[r2SCAN with HSE06's shift] amorphous 56Ta2O5·44Y2O3 (remark: a learned potential made the glass): theoretical Tauc gap = 4.93 eV, refractive index at 633 nm = 2.049
[DFT (r2SCAN)] amorphous 22Ta2O5·26.8HfO2·26.8ZrO2·24.4TiO2 (remark: a learned potential made the glass): static dielectric constant = 19.8
[r2SCAN+rVV10] amorphous Ge22Te9Se42S27 (remark: a learned potential made the glass): density = 3.801 g/cm³, Young's modulus = 14.3 GPa, mean coordination = 2.44, mean bond length = 2.342 Å, formation energy = -0.132 eV/atom
[r2SCAN+rVV10] amorphous Si48B17C24N11 (2.307 g/cc) (remark: a learned potential made the glass): Young's modulus = 160 GPa, mean bond length = 1.950 Å, formation energy = 0.0531 eV/atom, pressure = -5.6 GPa
[r2SCAN with HSE06's shift] amorphous 54.2HfO2·15.7Al2O3·25.3ZrO2·4.8La2O3 (remark: a learned potential made the glass): theoretical Tauc gap = 5.37 eV, refractive index at 633 nm = 2.031
[r2SCAN+rVV10] amorphous Ga40Sn34Zn26 oxide (remark: a learned potential made the glass): density = 5.933 g/cm³, Young's modulus = 124 GPa, mean coordination of the cations = 5.04, mean bond length = 1.988 Å, formation energy = -1.82 eV/atom
[r2SCAN with HSE06's shift] amorphous 42.1Al2O3·23.1B2O3·34.7CaO (remark: a learned potential made the glass): theoretical Tauc gap = 6.24 eV, refractive index at 633 nm = 1.622
[r2SCAN+rVV10] amorphous 77.6HfO2·9.3Al2O3·13.1SiO2 (remark: a learned potential made the glass): density = 7.743 g/cm³, Young's modulus = 132 GPa, mean coordination of the cations = 5.78, mean bond length = 2.025 Å, formation energy = -3.54 eV/atom
[r2SCAN+rVV10] amorphous Sb35Te54S11 (remark: a learned potential made the glass): density = 5.635 g/cm³, Young's modulus = 21.0 GPa, mean coordination = 2.57, mean bond length = 2.826 Å, formation energy = -0.0257 eV/atom
[r2SCAN+rVV10] amorphous 49.3Ta2O5·25.4ZnO·25.4ZrO2 (remark: a learned potential made the glass): density = 7.207 g/cm³, Young's modulus = 94.7 GPa, mean coordination of the cations = 5.68, mean bond length = 2.008 Å, formation energy = -2.98 eV/atom
[DFT (r2SCAN)] amorphous 65SiO2·35MgO (remark: a learned potential made the glass): formation energy = -2.91 eV/atom
[r2SCAN with HSE06's shift] amorphous (ZnO)0.795(Ga2O3)0.169(In2O3)0.036 (remark: a learned potential made the glass): refractive index at 633 nm = 2.006
[r2SCAN with HSE06's shift] amorphous Hf83La17 oxide (remark: a learned potential made the glass): theoretical Tauc gap = 5.50 eV, refractive index at 633 nm = 2.087
[r2SCAN+rVV10] amorphous Si0.84Ba0.06B0.05Y0.05O1.328N0.375 (remark: a learned potential made the glass): density = 2.718 g/cm³, Young's modulus = 80.6 GPa, mean coordination of the cations = 4.18, mean bond length = 1.804 Å, formation energy = -2.52 eV/atom
[DFT (r2SCAN)] amorphous Co57Ni27B16 (remark: a learned potential made the glass): density = 8.490 g/cm³, mean coordination = 12.1, mean bond length = 2.413 Å, formation energy = 0.0565 eV/atom
[DFT (r2SCAN)] amorphous 24.2In2O3·43.5SnO2·32.3ZrO2 (remark: a learned potential made the glass): static dielectric constant = 17.7
[DFT (r2SCAN)] amorphous 34.2Al2O3·65.8SiO2 (remark: a learned potential made the glass): theoretical gap with tail states = 4.58 eV
[r2SCAN with HSE06's shift] amorphous 23.5Al2O3·43.2HfO2·33.3BaO (remark: a learned potential made the glass): theoretical Tauc gap = 5.54 eV, refractive index at 633 nm = 1.841
[a learned potential] amorphous Si0.64Al0.36O0.968N0.568: density = 2.761 g/cm³, number density = 82.46 atoms/nm³, mean coordination of the cations = 4.088
[r2SCAN with HSE06's shift] amorphous 71.2HfO2·24.1ZrO2·4.7Al2O3 (remark: a learned potential made the glass): theoretical Tauc gap = 5.36 eV, refractive index at 633 nm = 2.087
[r2SCAN with HSE06's shift] amorphous In6Se94 (remark: a learned potential made the glass): refractive index at 1550 nm = 2.732
[DFT (r2SCAN)] amorphous 66.7Al2O3·33.3ZrO2 (remark: a learned potential made the glass): static dielectric constant = 12.1
[r2SCAN with HSE06's shift] amorphous (ZrO2)0.63(SiO2)0.31(HfO2)0.06 (remark: a learned potential made the glass): theoretical Tauc gap = 5.40 eV, refractive index at 633 nm = 1.942
[r2SCAN with HSE06's shift] amorphous Ge11Te64S25 (remark: a learned potential made the glass): refractive index at 1550 nm = 3.908